DFT results

## Ce4Te3S4 (C2/m, #12)
r2SCAN+rVV10 results
electron effective mass m*: 0.93 mₑ

## Mn6(PO4)4·H2O (Cc, #9)
r2SCAN+U results
spacing between the uppermost valence band and the next one of like spin: 0.01 eV